crystal & space group & case & functional & result \\
\hline
zinc oxide (ZnO) & Immm & neutral O vacancy (V_O), O-rich chemical potentials, 32 atoms per supercell, biaxial ε_∥ = -1% in (110) & MACE-MPA-0+D3(BJ) (machine-learned potential) & defect formation energy 4.88 eV \\
CaAl2Si2-type As₂BaCd₂ & - & (10-11) surface, 10.6 Å thin film & DFT (PBEsol) & ionisation energy 3.78 eV \\
B1 aluminum arsenide & - & (001) surface, 10.6 Å thin film & DFT (PBE) & vacuum work function 4.75 eV \\
WMoSi4 & C2/m & (110) surface, 11.8 Å film & DFT (PBEsol) & average nearest-neighbor distance 2.554 Å; extent of the slab's atomic coordinates along the surface normal 10.62 Å; smallest interatomic separation 2.516 Å \\
NiPtSi₂Ti₂ & P2₁/m & (010) surface, 3.7 Å thin film & DFT (PBE) & electronic density of states near the Fermi level (within about 0.2 eV) 0.765 states/eV per atom \\
Mg2Pt3O8 & R-3m & (0001) surface, 4.8 Å film & HSE06@PBE & calculated E_g 3.41 eV \\
GeO₈SiTi₂ & Immm & neutral Ti vacancy (V_Ti), pure-element reservoirs, 36-atom supercell & MACE-MPA-0 (machine-learned potential) & defect formation energy 13.52 eV \\
TiSnPtSe6 & Cm & sheet, 2 layers & PBE+D3(BJ) & ionisation energy 5.34 eV \\